{"formula": "(001) V₃Te₄ surface", "sg": "C2/m", "case": "outermost layer Te, subsurface VTe", "xc": "r2SCAN", "work function [eV]": 4.91}
{"formula": "(011) Cs₂Au₂SnS₄ surface", "sg": "Fddd", "case": "outermost layer Cs, subsurface S", "xc": "r²SCAN+rVV10", "surface energy [J/m2]": 0.22}
{"formula": "spinel magnesium indium sulfide", "case": "indium-on-sulfur antisite defect (In(S))", "xc": "HSE06", "transition level above valence band (+3/+1) [eV]": 2.19, "transition level below conduction band (+3/+1) [eV]": 0.56, "transition level above valence band (+1/-1) [eV]": 2.36, "transition level below conduction band (+1/-1) [eV]": 0.39, "transition level above valence band (-1/-2) [eV]": 2.72, "transition level below conduction band (-1/-2) [eV]": 0.03}
{"formula": "D03-ordered triiron aluminide", "case": "neutral aluminum monovacancy (V(Al)), Al-rich growth conditions", "xc": "r2SCAN", "formation energy [eV]": 0.92}
{"formula": "CuInZrSe₃", "sg": "Cmcm", "case": "zirconium-on-copper antisite defect (Zr(Cu))", "xc": "r²SCAN with HSE06 band edges", "remark": "further charges may be stable", "transition level above valence band (+3/+2) [eV]": 0.55, "transition level below conduction band (+3/+2) [eV]": 0.24, "transition level above valence band (+2/+1) [eV]": 0.68, "transition level below conduction band (+2/+1) [eV]": 0.11, "transition level above valence band (+1/0) [eV]": 0.79, "transition level below conduction band (+1/0) [eV]": 0.00}
{"formula": "(10-11) HfNb₂C₃ surface", "sg": "P-3m1", "case": "outermost layer Hf, subsurface C and, on the other side, outermost layer C, subsurface Nb, C and Nb", "xc": "r2SCAN", "mean surface energy [J/m²]": 2.65, "mean tensile surface stress averaged over directions [N/m]": 1.3}
{"formula": "hafnium oxide", "sg": "Pca2₁", "case": "fluorine–magnesium defect pair (F(O)–Mg(Hf))", "xc": "HSE06", "remark": "the host may rearrange around F_O–Mg_Hf(+2); a lower state of F_O–Mg_Hf(+2) may be missing", "net spin moment (charge +2) [μB]": 1}
{"formula": "MgZn₇O₈", "sg": "P3m1", "case": "aluminum-on-zinc substitution (Al(Zn)), Wyckoff 3d, x = 0.83, y = 0.17, z = 0.5, most favourable chemical potentials for this defect", "xc": "r²SCAN with HSE06 band edges", "formation energy with Fermi level in mid gap [eV]": -1.00}
{"formula": "V₂Te₂O₉", "sg": "P2₁/c", "case": "interstitial hydrogen (Hᵢ)", "xc": "HSE06", "transition level above valence band (+1/0) [eV]": 1.64, "transition level below conduction band (+1/0) [eV]": 1.60}
{"formula": "(10-1) Ca₃Ga₂P₄ surface", "sg": "C2/c", "case": "outermost layer Ga, subsurface CaP, from the bulk band edges", "xc": "r2SCAN", "electron affinity [eV]": 2.55}
{"formula": "α-magnesium pyrovanadate", "case": "vanadium monovacancy (v(V)), 4e Wyckoff site, (x, y, z) = (0.36, 0.74, 0.03)", "xc": "r²SCAN with HSE06 band edges", "remark": "further charges may be stable", "unpaired electrons (charge +2)": 1, "unpaired electrons (charge +1)": 0.00, "unpaired electrons (charge 0)": 1, "unpaired electrons (charge -1)": 0.00, "unpaired electrons (charge -3)": 0.00, "unpaired electrons (charge -5)": 0.00}
{"formula": "Ca₅Bi₃F", "sg": "I4/mcm", "case": "lithium-on-calcium substitution (Li(Ca)), at fractional coordinates (0.15, 0.65, 0.14), position 16l", "xc": "r²SCAN+rVV10 with HSE06 band edges", "transition level above valence band (0/-1) [eV]": 0.01, "transition level below conduction band (0/-1) [eV]": 0.42}